DFT results

Compound & Space group & Case & Theory & Remark & Result \\
\hline
hcp Cd & - & under uniaxial strain of -2.25% in the [11-20] direction, other dimensions fixed & r²SCAN & - & density of states within about 0.2 eV of the Fermi energy 0.247 states/eV per atom; polarization-averaged intraband plasma energy 7.979 eV; direction-averaged ρλ 12.47 10⁻¹⁶ Ω m²; total energy per atom referenced to zero strain 3.185 meV atom⁻¹; uniaxial normal stress (compression negative) -2.360 GPa \\
SrV2O6 & No. 12 & +2.4% equibiaxial strain in (010), other strain components zero & r2SCAN+D3(BJ) & - & total energy per atom referenced to zero strain 5.497 meV atom⁻¹; mean biaxial stress (tension positive) 2.370 GPa \\
KCuCl2 & R-3m & +1% biaxial strain in the (0001) plane & GGA-PBEsol & - & total energy per atom referenced to zero strain 0.093 meV atom⁻¹; mean biaxial stress (tension positive) 0.089 GPa \\
SiC & No. 115 & - & r²SCAN & - & density of states within about 0.2 eV of the Fermi energy 0.231 states/eV per atom \\
W2Ti2S7Se & No. 156 & under biaxial strain of +1.5% in the (0001) plane & r2SCAN+D3(BJ) & - & lowest optical-branch frequency at the BZ center (negative for an imaginary mode) 14.81 cm-1 \\
ZrMgSi & No. 187 & - & PET-OMAD-S (machine-learned potential) & doubtful: it relaxed to a cell whose proportions differ from the given one's by over 8%; without LO-TO splitting & highest optical phonon frequency at Γ 423 cm-1 \\
NiIn2 & No. 140 & in the unit cell of IrIn2 & HSE & - & calculated E_g 0.00 eV \\
TaMoRhPt & Pmmm & - & RPA@r2SCAN & - & enthalpy of formation -0.50 eV atom⁻¹ \\